First-principles data

compound, symmetry, theory, result, lab value
Bi2BrF5, Pm, HSE06 with spin-orbit coupling, fraction of the CBM spin texture along a single axis (HSE06) 97 %; conduction-band-edge spin splitting calculated with HSE06 111 meV; HSE06 band gap including spin-orbit coupling 3.85 eV; spin splitting at the top of the valence band with the HSE06 hybrid functional 226 meV; HSE06 Rashba coefficient αR at the CBM 0.74 eV Å; overall uniaxial spin fraction at the conduction band minimum in HSE06 79 %, -
rubidium dichromate, C2/c, r2SCAN+rVV10, crystallographic density Dx 3.44 g cm⁻³; formation energy with respect to competing phases -28 meV per atom; cohesion energy 4.71 eV/atom, "Rb2Cr2O7 (triclinic, P-1): density = 3.125 g/cm³"